Q: What does PBE give for the (11-20) surface of rhombohedral strontium subnitride (space group R-3m) (film thickness 5.8 Å)?
A: The average DOS within approximately ±0.2 eV of the Fermi level is 0.644 states/eV per atom.

Q: What does PBE give for I replacing Te (ITe) in rhombohedral ordered CdSe0.5Te0.5 (space group R3m) (biaxial ε_∥ = -1.2% in (0001) ({111} in cubic indices), 1/7 substitution)?
A: The ΔE_sub is 0.37 eV.

Task: estimate the PBE result for a neutral vacancy on the Te sublattice (VTe) in trigonal platinum ditelluride (space group P-3m1) (Pt-rich limit, 27-atom supercell) (remark: doubtful: it includes the strain energy of another functional's geometry).
Answer: ΔE_f 1.15 eV

Q: What does WC give for a (100) thin film of BaZn2Sn2 (with a thickness of about 7 Å)?
A: The WF is 3.63 eV.